DFT results

* a-InGaZnO4 at a low density of 5.24 g/cm³, In atom (neighbours O at 2.02, 2.04, 2.12 and 2.13 Å; nearest metal Ga at 3.17 Å; 2.48 Å from the defect) at an O vacancy (charge +2; the missing O was bonded to 1 In, 2 Ga and 1 Zn; nearest metals Ga at 1.9 Å, Ga at 2.0 Å, Zn at 2.1 Å, In at 2.5 Å and Zn at 3.7 Å): r²SCAN (remark: such values missed their lab check, which had only other elements; a learned potential made the glass; includes a lasting rearrangement of the glass) quadrupole coupling C_Q of ¹¹⁵In -323 MHz, field-gradient asymmetry η 0.27